Compound; Space group; System; Theory; Remark; Result; measured
K4CuP2; R-3m; -; HSE06; -; magnetic moment per atom 0.14 μB per atom; -
SnGa4S7; Pc, No. 7; (001) biaxial strain, ε = -2%; r2SCAN; -; computed minimum direct energy gap 3.141 eV; unstrained SnGa4S7 (monoclinic, Pc): band gap = 3.1 eV
Zr3MoSe6; R-3, No. 148; -; SevenNet-l3i5 (machine-learned potential); -; E_f -1.14 eV/atom; -
ZrMo4Se10; P-3m1, No. 164; -; rVV10; -; lowest zone-center optical phonon frequency (negative if imaginary) 16.62 cm-1; -
BaCaMn4Sb4; Pm, No. 6; -; PET-OMat-S (machine-learned potential); doubtful: it relaxed to a cell whose proportions differ from the given one's by over 8%; E_f -0.26 eV/atom; -
AgCd2GaS2Se2; Cm, No. 8; -; PBEsol; -; E_f -0.46 eV/atom; -
CoFeBi2O8; Cmmm; +1.5% biaxial strain in the (100) plane; r2SCAN; -; magnetic moment per atom 0.39 μB per atom; -
C3I3As3; R-3c, No. 167; at 3 gigapascals; rVV10; -; harmonic average of the effective mass of holes over crystal directions 0.827 m0; -
Ta2Re2Se5Te3; P3m1, No. 156; -; rev-vdW-DF2; -; magnetic moment per atom 0.03 μB per atom; -
TiIn2AlO6; R3; -; PBEsol+DMFT; -; "largest local d moment surviving at long times in the paramagnet 0.960 Bohr magnetons; maximum instantaneous local moment of a d shell 1.335 Bohr magnetons"; -
PbNiC2O6; R-3m; at 5 GPa; r2SCAN; -; magnetic moment per atom 0.20 μB per atom; -
C8H7SbO2; P21; -; HSE06+D3(BJ); doubtful: it includes the strain energy of another functional's geometry; E_f -0.04 eV/atom; -
Ta2Co3NiSi6; R3m, No. 160; -; r2SCAN; -; E_f -0.32 eV/atom; -
MnAu5Al; P4/mmm, No. 123; -; r2SCAN; -; magnetic moment per atom 0.00 μB per atom; -
Hf2SiGeO8; Cmmm, No. 65; -; r2SCAN+rVV10; -; harmonic average of the effective mass of holes over crystal directions 1.677 m0; -
BaMn2Si2; I4/mmm; -; PBEsol; -; E_f -0.24 eV/atom; -